DFT results

LaSiB (space group P-6m2, #187) by r2SCAN meta-GGA -> nearest neighbours (Si–B) 2.08 Å, nearest neighbours (La–Si) 3.11 Å
Sm-type terbium metal by r2SCAN meta-GGA -> nearest neighbours (Tb–Tb) 3.55 Å
C17H12BrN3O6 (space group P-1, #2) by r²SCAN+rVV10 -> nearest neighbours (C–H) 1.08 Å, nearest neighbours (O–N) 1.22 Å, nearest neighbours (C–C) 1.37 Å, nearest neighbours (C–Br) 1.91 Å
LaPdAu2Zn2 (space group Cmmm, #65) by r2SCAN meta-GGA -> nearest neighbours (Zn–Zn) 2.68 Å, nearest neighbours (Au–Zn) 2.69 Å, nearest neighbours (Pd–Zn) 2.77 Å, nearest neighbours (La–Au) 3.14 Å
Ca2MgIn2 (space group P4/mbm, #127) by r2SCAN meta-GGA -> nearest neighbours (In–In) 2.94 Å, nearest neighbours (Mg–In) 3.02 Å, nearest neighbours (Ca–In) 3.27 Å
La8CoRhPt2 (space group P2/m) by r2SCAN meta-GGA -> nearest neighbours (La–Co) 2.74 Å, nearest neighbours (La–Rh) 2.86 Å, nearest neighbours (La–Pt) 2.87 Å
Zn4MnTe5 (space group Cm) by r²SCAN+rVV10 -> nearest neighbours (Zn–Te) 2.63 Å, nearest neighbours (Mn–Te) 2.70 Å
SrIn4 (space group C2/m) by r2SCAN meta-GGA -> nearest neighbours (In–In) 2.88 Å, nearest neighbours (Sr–In) 3.50 Å
Mn6O11F (space group Amm2, #38) by r²SCAN+U -> nearest neighbours (Mn–O) 1.84 Å, nearest neighbours (Mn–F) 1.96 Å
titania (TiO2) (space group Pnma, #62) by r2SCAN meta-GGA -> nearest neighbours (Ti–O) 1.77 Å
MnZn2 (space group P-62m, #189) by r2SCAN meta-GGA -> nearest neighbours (Zn–Zn) 2.54 Å, nearest neighbours (Mn–Zn) 2.62 Å
Mg2PtAg (space group Pmmm, #47) by r2SCAN meta-GGA -> nearest neighbours (Mg–Pt) 2.72 Å, nearest neighbours (Mg–Ag) 2.88 Å
Ba3RhC4 (space group C2/m, #12) by r2SCAN meta-GGA -> nearest neighbours (C–C) 1.29 Å, nearest neighbours (Rh–C) 1.98 Å, nearest neighbours (Ba–C) 2.91 Å
Mg3Pd12Al (space group P4/mmm) by r2SCAN meta-GGA -> nearest neighbours (Pd–Al) 2.71 Å, nearest neighbours (Pd–Pd) 2.71 Å, nearest neighbours (Mg–Pd) 2.77 Å
Fe2PtO (space group C2, #5) by r2SCAN meta-GGA -> nearest neighbours (Fe–O) 1.93 Å, nearest neighbours (Fe–Pt) 2.50 Å
RuC3O3Br2 (space group C2/m, #12) by r²SCAN+rVV10 -> nearest neighbours (C–O) 1.14 Å, nearest neighbours (Ru–C) 1.88 Å, nearest neighbours (Ru–Br) 2.57 Å
CuGaRhS4 (space group P4122) by r2SCAN meta-GGA -> nearest neighbours (Cu–S) 2.27 Å, nearest neighbours (Rh–S) 2.35 Å, nearest neighbours (Ga–S) 2.42 Å
AgAuIn4 (space group P4/mmm, #123) by r2SCAN meta-GGA -> nearest neighbours (Au–In) 2.85 Å, nearest neighbours (Ag–In) 2.86 Å
Co2RhAl8 (space group Immm) by r2SCAN meta-GGA -> nearest neighbours (Co–Al) 2.46 Å, nearest neighbours (Al–Al) 2.57 Å, nearest neighbours (Rh–Al) 2.61 Å
ZrNiZn2 (space group Pmmn, #59) by r2SCAN meta-GGA -> nearest neighbours (Zn–Zn) 2.48 Å, nearest neighbours (Ni–Zn) 2.55 Å, nearest neighbours (Zr–Ni) 2.68 Å
TlSrBr2Cl (space group Cmcm, #63) by r²SCAN+rVV10 -> nearest neighbours (Sr–Cl) 2.85 Å, nearest neighbours (Sr–Br) 3.04 Å, nearest neighbours (Tl–Cl) 3.16 Å
NaPuVF6 (space group P-31c, #163) by r²SCAN+U -> nearest neighbours (V–F) 2.08 Å, nearest neighbours (Na–F) 2.25 Å, nearest neighbours (Pu–F) 2.31 Å
CuMnO3F (space group C2/m) by r²SCAN+U -> nearest neighbours (Mn–F) 1.84 Å, nearest neighbours (Cu–O) 1.85 Å
CaAgRhF6 (space group P42nm, #102) by r2SCAN meta-GGA -> nearest neighbours (Rh–F) 1.99 Å, nearest neighbours (Ca–F) 2.26 Å, nearest neighbours (Ag–F) 2.34 Å